[PBEsol on r²SCAN+rVV10 geometries] a free-standing (001) film of 6 cation layers cut from anatase (I41/amd) TiO2, in-plane lattice relaxed, with areas as cut, bare (remark: not checked against measurements; these methods wrongly put other TiO2 phases below rutile): energy with the rutile-structured bulk (P42/mnm) taken as zero = 186.2 meV per cation, relative energy of the corresponding bulk phase (bulk rutile, P42/mnm, taken as zero) = -63.4 meV per cation